First-principles data

Formula & Symmetry & Functional & Remark & Heat of formation [eV/atom] \\
\hline
CdMn2ZnTe4 & Pm & GGA-PBEsol & doubtful: it includes the strain energy of another functional's geometry & -0.1 \\